Computed values

| crystal | symmetry | system | theory | remark | closest cadmium–sulfur distance, charge state 0 [Å] | Cd displacement from the ideal lattice site, charge state 0 [Å] |
|---|---|---|---|---|---|---|
| ordered ZnSe₀.₂₅S₀.₇₅ | P4̄3m | Cd dopant on a Zn site, atomically ordered alloy | DD-RSH-CAM | this charge state isn't settled | 2.48 | 0.00 |